DFT results

crystal & symmetry & theory & E$_{form}$ [eV/atom] \\
\hline
La$_{2}$ZnSi$_{3}$ & P$\bar{6}$m2 & DFT-r2SCAN & -0.76 \\
Gd4GaSbS9 & Aea2 & DFT-r2SCAN & -1.78 \\
La3Gd5O12 & I212121 & DFT-r2SCAN & -3.69 \\
NiRh3Ge & Cmcm & DFT-r2SCAN & -0.24 \\
Ca2Ge2Si & C2/m & DFT-r2SCAN & -0.54 \\
SrBe2(PO4)2 & P21/c & DFT-r2SCAN & -2.93 \\
MnRh$_{2}$Pt & P4/mmm & DFT-r2SCAN & -0.35 \\
CaMn2As2 & I4/mmm & DFT-r2SCAN & -0.83 \\
NaUF$_{5}$ & P2$_{1}$/c & r2SCAN+U & -3.66 \\
Cs$_{2}$U$_{3}$OsO$_{12}$ & R$\bar{3}$m & DFT-r2SCAN & -2.77 \\
ordered Ba$_{0.5}$Sr$_{0.5}$CO$_{3}$ & C2/c & DFT-r2SCAN & -2.44 \\
Nb$_{3}$Fe$_{4}$B$_{7}$ & Cmcm & DFT-r2SCAN & -0.53 \\